At the DFT (r2SCAN) level, ScCuIn₂ (I4/mmm, No. 139) shows a permittivity at 633 nm (ε1) of -2.5 and a permittivity at 633 nm (ε2) of 25.

At the DFT (r2SCAN) level, EuC₁₀ (Im3̄, No. 204) shows a permittivity at 633 nm (ε1) of 1.1 and a permittivity at 633 nm (ε2) of 15.